HSE06+D3 run on orthorhombic dibismuth tritelluride (Bi2Te3) (Pnma, orthorhombic) finished: ΔEf = -0.21 eV/atom [measured: Bi2Te3 (R-3m): formation enthalpy = -77.4 kJ/mol (298 K)]
r2SCAN+rVV10 run on V2O3(SO4)2 (C2/c) finished: density = 3.17 g/cm³, atomization energy per atom = 5.05 eV/atom
phonons at Γ and the response to a field (r2SCAN+rVV10) run on orthorhombic BiInS3 (Pnma, orthorhombic), temperature: 600, bands: hse06, carriers: holes, doping: 19 finished: relative permittivity εr (static, AMSET input) = 28.1, effective polar-mode energy Epo = 27 meV
r2SCAN meta-GGA run on Nb3C (Pmmn), (021) surface finished: γ_surf = 2.54 J m-2
r2SCAN+rVV10 run on PrGaTe2 (P21/m), (100) surface finished: γ_surf = 0.64 J m-2
r2SCAN meta-GGA run on tetragonal CTa2Zr (I4/mmm, tetragonal) finished: ΔEf = -0.43 eV/atom
HSE06 hybrid DFT run on orthorhombic BeO4Y2 (Pnma, orthorhombic) finished: κL along the highest-κL direction (HSE06, 300 K) = 5.24 W/mK
r2SCAN meta-GGA run on Hf4NiRh (F-43m) finished: density = 13.04 g/cm³, energy relative to the most stable decomposition products = -2 meV per atom, atomization energy per atom = 6.41 eV/atom, DOS at EF = 0.99 per eV per atom
a photodiode's simulation (drift-diffusion, with HSE06's gap and AMSET on r2SCAN's bands) run on SrGa2Br6 (R3) (remark: for evenly absorbed light, since the calculation absorbs none) finished: photodetector bandwidth = 0.11 GHz, photodiode saturation current density = 16.0 A/cm²
r2SCAN meta-GGA run on Ti3Fe5P4 (Pm), (10-1) surface finished: γ_surf = 2.12 J m-2
r2SCAN+rVV10 run on tetragonal AlMg (P4/mmm, tetragonal) finished: ΔEf = 0.01 eV/atom
HSE06 hybrid DFT run on MgHg2CdTe4 (I-42m) finished: theoretical energy band gap = 1.11 eV
HSE06, on the structure from r2SCAN+U+rVV10, of the electrons alone, at long wavelengths run on triclinic Fe7O18Ti5 (P1, triclinic) finished: birefringence δ = 0.254, refractive index (RI) = 2.407
r2SCAN meta-GGA run on α-moly disilicide (I4/mmm, tetragonal), (101) surface finished: γ_surf = 2.34 J m-2
r2SCAN meta-GGA run on Ag2CdSiSe2S2 (C2) finished: density = 5.03 g/cm³, energy relative to the most stable decomposition products = 33 meV per atom, atomization energy per atom = 3.30 eV/atom
r2SCAN meta-GGA run on cubic Fe7N2Pt (Fm-3m, cubic), (100) surface finished: γ_surf = 1.87 J m-2
TASK run on monoclinic ordered Ba0.5Ca0.5Br2 (P2/c, monoclinic) finished: theoretical energy difference ΔEg between the smallest direct and fundamental band gaps in TASK = 0.00 eV
r2SCAN meta-GGA run on perovskite IrO3Sr (Pnma, orthorhombic), (011) surface finished: γ_surf = 1.19 J m-2
r2SCAN meta-GGA run on Li4Ta3NbO12 (R3) finished: lattice contribution to the thermal conductivity along a at 300 K (Boltzmann transport, r2SCAN functional) = 4.28 W/mK, r2SCAN lattice thermal conductivity κL in the b direction at 300 K from the phonon Boltzmann equation = 4.28 W/mK, r2SCAN BTE lattice thermal conductivity along c at 300 K = 5.19 W/mK, cutoff MFP giving half of the total lattice thermal conductivity at 300 K by the BTE with the r2SCAN meta-GGA = 23.6 nm, direction-averaged phonon thermal conductivity of the isotopically pure crystal at 300 K from the Boltzmann transport equation with r2SCAN = 4.60 W/mK, fractional four-phonon contribution to the inverse lifetime of heat-carrying phonons at 300 K from Boltzmann transport theory at the r2SCAN level = 6.0 %
r2SCAN meta-GGA run on trigonal In6O7Si2 (P-3, trigonal), (10-10) surface finished: γ_surf = 0.25 J m-2
HSE06 hybrid DFT run on orthorhombic CsS3ScZn (Cmcm, orthorhombic) finished: theoretical energy band gap = 3.22 eV
r2SCAN meta-GGA run on orthorhombic CdS3Zn2 (Imm2, orthorhombic), (100) surface finished: E_vac − E_VBM = 6.27 eV
r2SCAN+rVV10 run on orthorhombic Al4C4Si (Pnma, orthorhombic), temperature: 300 finished: r2SCAN BTE lattice thermal conductivity along c at 300 K = 18.58 W/mK
r2SCAN+rVV10 run on orthorhombic GaPr2 (Pnma, orthorhombic), (101) surface finished: γ_surf = 1.09 J m-2